DFT results

L12 AlCu3 (space group Pm-3m)
functional: PBEsol
density of electronic states g(E) within roughly 0.2 eV on either side of the Fermi level: 0.303 states/eV per atom
⟨v_F⟩: 10.51 10⁵ m/s

thortveitite-type V2Cd2O7
functional: PBE+U
calculated energy gap: 2.6 eV